First-principles data

Task: estimate the B3LYP-D4/C-PCM with 12 explicit outer waters result for the aqueous species Mg(C$_{2}$H$_{3}$O$_{2}$)(H$_{2}$O)$_{5}$⁺ (octahedral, singlet, ligand bound by 1 carboxyl O; ligand, in any protonation state: acetate).
Answer: mean bond length from Mg to the ligand's carboxyl O 2.091 Å, mean bond length from Mg to water 2.102 Å, number of hydrogen bonds donated to the outer waters 9 and number of hydrogen bonds accepted from the outer waters 5

Q: What does B3LYP-D4/C-PCM with 12 explicit outer waters give for the uncharged aqueous species [Mg(C$_{2}$O$_{4}$)(H$_{2}$O)$_{4}$] (octahedral, singlet, ligand bound by 2 carboxyl O; ligand, in any protonation state: oxalate)?
A: The mean bond length from Mg to the ligand's carboxyl O is 2.081 Å, the mean bond length from Mg to water is 2.091 Å, the number of hydrogen bonds donated to the outer waters is 8 and the number of hydrogen bonds accepted from the outer waters is 5.